DFT results

polar orthorhombic (Pca21) HfO2 with S on 3.12% of the anion sites, stress-free, Hf32O62S2 cell, single domain, axis 1 the long one and 3 along the polarization as counted from fluorite by HSE06 (remark: not checked against measurements) => elastic constant C44 87 GPa, elastic constant C55 91 GPa, elastic constant C66 132 GPa
amorphous ternary oxide containing gallium and zinc in a mole ratio of 1 to 2, O atom (bonded to 1 Ga and 2 Zn; 3.90 Å from the defect) at an O vacancy (charge +2; the missing O was bonded to 2 Ga and 1 Zn; nearest metals Zn at 2.8 Å, Ga at 2.9 Å, Ga at 3.0 Å, Zn at 3.0 Å and Ga at 3.3 Å) by r2SCAN (remark: not checked against measurements; a learned potential made the glass; includes a lasting rearrangement of the glass; without the cell's charged background, about 0.2 eV higher per unit of positive charge; with the core hole its sign may differ) => initial-state O 1s binding-energy shift (relative to its element's mean in the defect-free film) -0.20 eV, initial-state O 1s binding-energy shift (relative to the same atom without the defect) 0.16 eV
amorphous ternary oxide containing indium and zinc in a mole ratio of 1 to 2, In atom (bonded to 6 O at 2.18 to 2.29 Å), quenched structure 6, no defects by HSE06 on r²SCAN geometries (remark: such values missed their lab check, which had only other elements; a learned potential made the glass) => quadrupole coupling C_Q of ¹¹⁵In -158 MHz
monoclinic hafnium oxide (P21/c), F_O-Sc_Hf, charge -1, spin 1/2, on the O site with 3 Hf at a mean 2.08 Å, about C1 symmetry, nucleus: Hf with 7 O at 2.04 to 2.26 Å, 5.67 Å from the atom with the most spin by PBEsol on HSE06 geometries (remark: hardly checked against measurements for such a metal; the orbital term is left out, and may be large; the isotropic part lacks core polarization) => isotropic ¹⁷⁷Hf hyperfine coupling a 18.3 MHz, axial ¹⁷⁷Hf hyperfine coupling b (A∥ = a + 2b) -0.54 MHz
bixbyite yttrium oxide, point defect Co_Y, at the Y site with 6 O neighbors (average distance 2.28 Å), spin moment 3 μB in the +1 charge state and 4 μB in the 0 charge state, with the +1 charge state in a metastable structure by r2SCAN (remark: the same atoms are lower as another defect; such values missed their lab check) => effective phonon energy (charge +1, along the +1/0 configuration coordinate) 37 meV, relaxation energy (charge 0, from the geometry of charge +1) 1.13 eV, Huang Rhys factor (charge 0, from the geometry of charge +1) 32, effective phonon energy (charge 0, along the +1/0 configuration coordinate) 30 meV, emission width at 0 K (electron capture at charge +1) 0.52 eV
HF-induced Si-Cl cleavage in Si(SiH3)3-Cl (halogen-etched Si cluster model, aqueous), 6 extra explicit H2O, [etchant] = 1 M, associative pathway by LC-ωPBE-D3(BJ)/SMD//B3LYP-D4 (remark: this method missed its lab check; no saddle was found, so a constrained structure stands in for it) => Gibbs energy of the first transition state relative to the separated reactants (Si-F forms, 25 °C) 32.0 kJ/mol, Gibbs energy of the second transition state relative to the separated reactants (Si-Cl breaks, 25 °C) 12.2 kJ/mol
SiH3(NMe2) adsorbed on GaAs(100)-(2×2), ending in As dimers with one H each, non-dissociative adsorption, θ = 0.78 nm⁻² by r²SCAN+rVV10 => net Bader charge on the adsorbate -0.01 e, vacuum level shift on adsorption -0.29 eV
tetragonal rutile tin dioxide, point defect Cu_i, +2 charge state with 1 unpaired e⁻ by HSE06 => on-site force constant of Cu (softest direction) 5.0 eV/Å², on-site force constant of Cu (intermediate direction) 12.3 eV/Å², on-site force constant of Cu (stiffest direction) 37.5 eV/Å²
unsupported (112) nanosheet comprising 8 cationic layers of t-ZrO2 (P42/nmc), orientation given for a 3.6 × 3.6 × 5.2 Å bulk cell, each surface carrying 1 adsorbed H2O per 37 Å² by one-shot HSE06 on r²SCAN+rVV10 orbitals and geometries (remark: the same calculation in r2SCAN+rVV10 missed its lab check; the bare film is only metastable; it may have no barrier to the lower form; only metastable) => energy change from the bare film (per H2O taken up, negative if favorable) -2.177 eV
hafnon (hafnium silicate), point defect Mn_Hf, charge -1, spin 2, about C2v symmetry, nucleus: Mn with 6 O at 1.97 to 2.22 Å, part of the defect and with the most spin by r²SCAN on HSE06 geometries (remark: not checked against measurements) => quadrupole coupling eQVzz/h of ⁵⁵Mn 51.8 MHz
Cl adsorbed on clean diamond C(100)-2×1 with unbuckled dimers, 7.9 atoms/nm², 1.01 nm² supercell by r²SCAN+rVV10 (remark: from a provisional projection; r2SCAN+rVV10's magnetism here may be an artefact) => mean Cl-C ICOHP (added Cl bonded to 1 C) -8.85 eV, mean Cl-C bond order ICOBI (added Cl bonded to 1 C) 0.99
aluminum nitride, point defect Au_Al, charge +1, spin 3/2, about C3v symmetry, nucleus: Au with 4 N at 2.11 to 2.12 Å, part of the defect and with the most spin by HSE06 (remark: transition-metal guests' couplings missed their lab check; the orbital term is left out, and may be large) => principal ¹⁹⁷Au hyperfine value (smallest in size) -133 MHz, principal ¹⁹⁷Au hyperfine value (middle in size) -133 MHz, principal ¹⁹⁷Au hyperfine value (largest in size) -135 MHz, core-polarization part of the isotropic ¹⁹⁷Au hyperfine coupling -36.6 MHz